DFT results

According to HSE, V₃ScO₉ (100) (C2/c, monoclinic) (outermost layer a half layer of Sc, subsurface O, from the bulk band edges) has a CBM depth below vacuum of 4.98 eV.